With r2SCAN's bands fitted to HSE06's (with spin-orbit coupling), we obtain for Mg2CdZnS4 [Pmn21] (temperature: 600, bands: hse06, doping: 21) a band gap E_g used in the calculation (HSE06 including spin–orbit interaction, overlap counted as negative) of 3.52 eV.

With r2SCAN's bands fitted to HSE06's (with spin-orbit coupling), we obtain for orthorhombic Sr₃P₄ [Fdd2] (temperature: 600, bands: hse06, doping: 19) a band gap E_g used in the calculation (HSE06 including spin–orbit interaction, overlap counted as negative) of 1.49 eV.